Simulation summary

Q: What does r²SCAN's bands fitted to HSE06's (with spin-orbit coupling) give for CsCu3O2 (P-3m1) (temperature: 600, bands: hse06, doping: 21)?
A: The band gap (+) or band overlap (−) of the band structure used, in HSE06 with SOC is 2.75 eV.

Task: estimate the DFT (r2SCAN) result for MnCoGa2 (Pnma).
Answer: G-modulus 45 GPa and Young's modulus 120 GPa

Task: estimate the DFT (r2SCAN) result for orthorhombic magnesium silicon arsenide(010) (Pna2_1, #33).
Answer: ionization energy 5.49 eV

Task: estimate the DFT (PBEsol) result for hexagonal Hf2SiSe (P6_3/mmc, #194).
Answer: E_form -0.80 eV/atom